DFT results

| Formula | Symmetry | System | Theory | Remark | Surface energy σ [J m-2] |
|---|---|---|---|---|---|
| NaSrCaSiO4F(101) surface | Ima2, No. 46 | - | r2SCAN meta-GGA | - | 0.96 |
| Mn3Cu intermetallic | P4/nmm, No. 129 | (104) facet | r2SCAN meta-GGA | - | 1.60 |
| Ti10O19 (titanium oxide) | C2/m, No. 12 | (20-1) facet | r2SCAN meta-GGA | - | 0.56 |
| AgSnSbTe3 | P3m1 | (01-12) surface, another cut | r2SCAN meta-GGA | - | 0.26 |
| Na2ZrSnS4 (sodium zirconium tin sulfide) | P2/c, No. 13 | (021) facet | r²SCAN+rVV10 | - | 0.50 |
| LuHf2Re6 intermetallic | R-3m, No. 166 | (01-12) facet | r2SCAN meta-GGA | - | 2.95 |
| Co3BeSi2 (cobalt beryllium silicide) | Cmmm, No. 65 | (131) facet | r2SCAN meta-GGA | - | 1.98 |
| TlAgMg23Cd7O32 | Cm | (100) surface | r2SCAN meta-GGA | may be polar | 1.21 |
| Na2CaMo6Se8 (sodium calcium molybdenum selenide) | P1, No. 1 | (010) facet | r2SCAN meta-GGA | may be polar | 0.40 |
| LaMgSn intermetallic | Pnma, No. 62 | (101) facet | r2SCAN meta-GGA | - | 0.87 |
| Ni2IrPt intermetallic | R-3m, No. 166 | (0001) facet | r2SCAN meta-GGA | - | 1.02 |
| BeGaAlSiN4(103) surface | I-4, No. 82 | - | r2SCAN meta-GGA | may be polar | 3.01 |
| Ni5AlP | P4/mmm | (101) surface, no spin | DFT-LDA | - | 2.55 |
| Y2ZnTe4 (yttrium zinc telluride) | Pnma, No. 62 | (001) facet | r2SCAN meta-GGA | - | 0.46 |
| LaCu3Ti4O12 (lanthanum copper titanium oxide) | Im-3, No. 204 | (100) facet | r2SCAN meta-GGA | - | 1.16 |
| monoclinic CoGe(100) surface | - | no spin | RPBE | - | 1.32 |
| Ga2Ti4N3 | P-3m1 | (01-15) surface | r2SCAN meta-GGA | - | 1.32 |
| ordered In0.5Ga0.5As(120) surface | Pmc21, No. 26 | - | r²SCAN+rVV10 | - | 0.67 |
| GdSb8(BF3)2(BF4)5F38(201) surface | Cm, No. 8 | - | r²SCAN+rVV10 | perhaps lowered by a distortion | 0.20 |
| Ba6La3Cu6Ta3O25 | Pmm2 | (100) surface | r2SCAN meta-GGA | - | 1.25 |
| BaCuScSe3 (barium copper scandium selenide) | Cmcm, No. 63 | (131) facet | r2SCAN meta-GGA | - | 0.55 |
| MgPt2Al intermetallic | Fm-3m, No. 225 | (110) facet | r2SCAN meta-GGA | - | 1.17 |
| TlNi2GeO3(AsO4) | P31c, No. 159 | (10-10) facet | r²SCAN+U+rVV10 | - | 0.90 |
| LiScO2 (lithium scandium oxide) | R-3m, No. 166 | (0001) facet | r2SCAN meta-GGA | - | 0.87 |
| Rb3BAs2 | Immm | (011) surface | r²SCAN+rVV10 | - | 0.28 |
| La2Ni3 intermetallic | R-3m, No. 166 | (0001) facet | r2SCAN meta-GGA | - | 0.38 |
| MgAs2O6(10-12) surface | P-31m, No. 162 | - | DFT (PBEsol) | - | 0.87 |
| Ni9SiTe2(110) surface | I4/mmm, No. 139 | no spin | r2SCAN meta-GGA | - | 1.05 |
| ZrSb2 (zirconium antimonide) | I4/mcm, No. 140 | (101) facet | r2SCAN meta-GGA | - | 0.87 |
| LaAlN2 (lanthanum aluminum nitride) | P4/nmm, No. 129 | (100) facet | r²SCAN+rVV10 | - | 1.61 |
| Ti2BN(10-18) surface | P63/mmc, No. 194 | - | r2SCAN meta-GGA | - | 2.60 |
| Cd11Zn4AlPTe15 | Cm | (001) surface | r2SCAN meta-GGA | - | 0.28 |